Formula & Space group & Theory & Remark & Volume per atom [A^3/atom] \\
\hline
IrNi4 & Immm & vdW-DF2 & doubtful & 13 \\
La2NiVO6 & R-3 & SevenNet-0 (machine-learned potential) & - & 12 \\
AmBi & R-3m & DFT-PBEsol & - & 32 \\
In5P2AsSb2 & I-4m2 & DFT (r2SCAN) & - & 30 \\